| Compound | Space group | System | Theory | Remark | Result |
|---|---|---|---|---|---|
| La2CuZnN | P4/mmm | - | r2SCAN | - | ρ 6.711 g/cm^3; mean NN distance 2.455 angstrom; a-axis lattice constant 5.219 angstrom; c-axis length 3.822 angstrom; mean Cu-site bond distance (CN = 2) 1.911 angstrom |
| CuAg4In3 | P-6m2 | - | HSE06 | - | heat of formation 0.09 eV/atom |
| cubic Ta3 Zn1 | Pm-3n, no. 223 | - | WC | - | density of electronic states g(E) within roughly 0.2 eV on either side of the Fermi level 1.285 states/eV per atom |
| WMo3Se8 | P-6m2 | -0.75% uniaxial strain along [11-20] | PET-OMAD-S+D3(BJ) (machine-learned potential) | - | lowest optical phonon frequency at Γ (imaginary shown as negative) 21.56 cm^-1 |
| tetragonal Hf1 Mg1 Sc1 | I4mm, no. 107 | - | PBEsol | - | average volume per atom 22.2 Å^3/atom |
| YZn2Al3 | P6/mmm | - | HSEsol | - | density of electronic states g(E) within roughly 0.2 eV on either side of the Fermi level 0.336 states/eV per atom |
| MgAlNS | P4/mmm | - | TASK | - | directional harmonic mean hole mass ⟨1/m_h*⟩⁻¹ 0.468 m_0 |
| hexagonal Ag1 Au1 Cs2 Te2 | P-6m2, no. 187 | +0.5% uniaxial strain along [0001] | PBEsol | - | lowest optical phonon frequency at Γ (imaginary shown as negative) 30.63 cm^-1 |
| monoclinic Ga1 La1 Se2 | P21, no. 4 | at 2 GPa | PET-OMAD-S (machine-learned potential) | - | average volume per atom 23.3 Å^3/atom |
| AgCd2InO4 | I-42m | - | r2SCAN+D4 | - | average volume per atom 16.1 Å^3/atom |
| hexagonal As1 Be1 Cs1 | P-6m2, no. 187 | - | vdW-DF3-opt1 | - | longitudinal wave velocity of the polycrystalline aggregate 4.106 km s⁻¹; S-wave velocity of the polycrystalline material 2.478 km s⁻¹; Debye temperature Θ_D from the average sound velocity 276.8 K |
| tetragonal Pt1 Rh4 | I4/m, no. 87 | on the lattice of Rh4Ni | MACE-MPA-0 (machine-learned potential) | - | lowest optical phonon frequency at Γ (imaginary shown as negative) 151.3 cm^-1 |
| TiMo2Cr | P4/mmm | - | MACE-MPA-0 (machine-learned potential) | without LO-TO splitting | maximum zone-center phonon frequency (no LO-TO splitting) 266 cm^-1 |
| Ni2C | I4/mcm | - | PBEsol+DMFT | - | largest local d moment surviving at long times in the paramagnet 0.047 Bohr magnetons; largest instantaneous d-shell moment m_inst 1.054 Bohr magnetons; quasiparticle mass renormalisation 1.275 |
| NaScO2 | P63/mmc | - | AM05 | - | mean high-frequency relative permittivity 3.829; orientationally averaged refractive index in the long-wavelength limit 1.957; birefringence (n_e − n_o) -0.298 |
| monoclinic Cs1 H1 Sn1 | P21/m, no. 11 | - | PBEsol | - | average volume per atom 32.2 Å^3/atom |
| cubic TiS2 | Fd-3m, no. 227 | +2.25% shear strain between [110] and [001] | PET-OMat-S (machine-learned potential) | without LO-TO splitting | maximum zone-center phonon frequency (no LO-TO splitting) 359 cm^-1 |
| tetragonal As4 Pd4 Zr3 | I-42m, no. 121 | on the lattice of Zr3Pd4Sb4 | MS1 | - | calculated band gap 0.62 eV |
| cubic Cr1 Fe1 Nb2 | Fm-3m, no. 225 | - | v2-sregTM | - | density of electronic states g(E) within roughly 0.2 eV on either side of the Fermi level 0.566 states/eV per atom |
| BiSb3Se4Te2 | R3m | - | r2SCAN+rVV10 | - | CBM effective mass 0.12 m_0 |
| hexagonal Ag2 As1 P1 Sr2 | P-6m2, no. 187 | at 2 GPa | r2SCAN+D4 | - | average volume per atom 23.1 Å^3/atom |
| monoclinic Au1 Co1 Na2 O4 | Cm, no. 8 | +0.75% biaxial strain in the (100) plane | HSE06 | - | a-axis lattice constant 5.636 angstrom; b 3.702 angstrom; c-axis length 11.16 angstrom; ρ 5.221 g/cm^3; mean NN distance 1.981 angstrom; shortest Na–neighbor distance in the first coordination shell 2.330 angstrom |
| tetragonal Ca1 Ge1 La2 N1 | P4/mmm, no. 123 | - | rev-vdW-DF2 | doubtful: it includes the strain energy of another functional's geometry | heat of formation -0.97 eV/atom |
| tetragonal Ag2 Mg1 Se4 Si1 | I-42m, no. 121 | +1.5% uniaxial strain along [001] | PET-MAD-S 1.6 (machine-learned potential) | - | lowest optical phonon frequency at Γ (imaginary shown as negative) 45.07 cm^-1 |
| orthorhombic C1 Ge3 Si2 | Imm2, no. 44 | +2.25% shear strain between [010] and [100] | GFN1-xTB (tight binding) | - | calculated band gap 0.00 eV |
| D022 TiAl3 | I4/mmm | - | r2SCAN-L | - | average volume per atom 15.5 Å^3/atom |
| trigonal Ag2 Pd1 Y3 | P-3m1, no. 164 | - | PBEsol | - | ρ(300 K) 21.0 μΩ cm |
| cubic Cl6 Fr2 Sc1 Tl1 | Fm-3m, no. 225 | - | r2SCAN | - | mean high-frequency relative permittivity 3.072; orientationally averaged refractive index in the long-wavelength limit 1.753; birefringence (n_e − n_o) 0.000 |
| tetragonal Ba1 Cd2 Sb1 | P4mm, no. 99 | - | r2SCAN+D3(BJ) | - | heat of formation -0.45 eV/atom |
| cubic Ag4 Pd1 Sc1 | F-43m, no. 216 | - | r2SCAN+SOC | - | average volume per atom 18.0 Å^3/atom |
| MgCuF4 | P21/c | - | PBEsol | doubtful | CBM effective mass 4.90 m_0 |
| ScPt2Cu | I4/mmm | - | AM05 | - | density of electronic states g(E) within roughly 0.2 eV on either side of the Fermi level 0.344 states/eV per atom; average electron speed at the Fermi level 6.189 10⁵ m/s |